Calculated properties

## bare, unpassivated (110) RuAl, surface Ru atom (bonded to 6 Al and 4 Ru, and to W of the adsorbate; 0.4 Å below the adsorbate-free surface's top heavy atom) beside intact adsorbed WF6, coverage 1.00 per nm²
r2SCAN on r2SCAN+rVV10 geometries results
remark: partly dissociated, with a bond stretched by over 18%; at best metastable, as a reacted form is lower
Ru Bader charge (ground state): -1.64 e
net Bader charge of the core-ionized ruthenium atom, core-hole charge included: -1.62 e

## free-standing defect-free H-phase WSe2 monolayer with one Ru adatom, at 4% biaxial tensile strain, where it lands
r2SCAN+rVV10 results
atoms-in-molecules (AIM) charge on Ru: 0.21 e
Hirshfeld spin population of Ru, N↑ − N↓: 1.53 μB
total spin moment M_tot: 2 μB
nearest-neighbor Ru–Se distance: 2.40 Å
nearest-neighbor Ru–W distance: 2.66 Å

## 1 ML H(fcc)/Ru(0001), surface Ru atom (bonded to 3 H and 9 Ru, and to P of the adsorbate; 0.3 Å above the adsorbate-free surface's top heavy atom) beside intact adsorbed PH3, coverage 0.99 per nm²
r2SCAN on r2SCAN+rVV10 geometries results
Ru Bader charge (ground state): 0.16 e
net Bader charge of the core-ionized ruthenium atom, core-hole charge included: -0.15 e

## Ru atom dissolved interstitially in amorphous Y2Si2O7, charge +4, mean over cells' lowest sites
r²SCAN results
remark: a learned potential made the glass
atoms-in-molecules (AIM) charge on Ru: 1.87 e
total spin moment M_tot: 2 μB

## Ta2C (P-3m1), interstitial Ru
r²SCAN results
partial charge on ruthenium from Bader analysis: -1.82 e
Ru magnetic moment: 0.0 μB
relaxation volume ΔV_rel: 21.2 Å3
shortest Ru-Ta interatomic distance: 2.40 Å
shortest Ru-C interatomic distance: 2.50 Å

## Ru_Hf substitutional defect in amorphous Hf41Si11N48, mean over sites
r²SCAN results
remark: a learned potential made the glass
atoms-in-molecules (AIM) charge on Ru: 0.30 e
Bader volume of Ru: 17.0 Å3
μ(Ru): 0.0 μB
shortest Ru–X distance (X = any atom): 2.11 Å

## free-standing h-BN monolayer with one B vacancy and one Ru adatom, at 2% biaxial tensile strain, where it lands
r2SCAN+rVV10 results
atoms-in-molecules (AIM) charge on Ru: 1.05 e
Hirshfeld spin population of Ru, N↑ − N↓: 0.84 μB
total spin moment M_tot: 1 μB
nearest-neighbor Ru–N distance: 1.90 Å

## amorphous InGaZnO4 with 6.9 OH groups/nm², Ru atom (in a molecule with no bond to the surface; bonded to 10 C) of intact adsorbed Ru(EtCp)2, coverage 0.86 per nm²
r2SCAN on r2SCAN+rVV10 geometries results
remark: one small patch, and a learned potential made the glass; the surface is metastable, as it has a lower form
Ru Bader charge (ground state): 0.56 e
net Bader charge of the core-ionized ruthenium atom, core-hole charge included: 0.35 e
gain in QTAIM electron population of the adsorbate due to the core hole (exaggerates the charge transfer): 0.09